First-principles data

Task: estimate the r2SCAN+D3(BJ) result for Ti2VMoC4 [C2/m].
Answer: energy of formation -0.72 eV per atom

Q: What does r²SCAN give for ordered Cd<sub>0.4</sub>Zn<sub>0.6</sub>S<sub>0.6</sub>Te<sub>0.4</sub> [R3m]?
A: The hole mass (harmonic mean over directions) is 0.296 m_e.

Task: estimate the B3PW91 result for CaFeOTe [P21/m].
Answer: largest spin moment on one atom 3.490 μB

Task: estimate the r2SCAN+D3(BJ) result for HfTaS2Se2 [No. 12] (ε_biax = -1.5% in the (100) plane).
Answer: calculated band gap 0.00 eV

Q: What does GGA-PBEsol give for Sb<sub>4</sub>MnSe<sub>8</sub> [R-3m] (+0.8% biaxial strain in the (0001) plane)?
A: The strain normal to the (0001) plane is -0.690 %.

Q: What does GGA-PBEsol give for SnCu<sub>2</sub>SbBi<sub>2</sub> [Cm]?
A: The density of states within about 0.2 eV of the Fermi level is 0.335 states/eV per atom.

Task: estimate the r2SCAN0 result for C<sub>12</sub>H<sub>4</sub>Br<sub>4</sub>O<sub>2</sub> [P2<sub>1</sub>/c].
Answer: calculated band gap 2.21 eV

Task: estimate the r²SCAN result for Pb<sub>2</sub>SnZnTe<sub>4</sub> [R-3m].
Answer: volume 31.2 Å³ per atom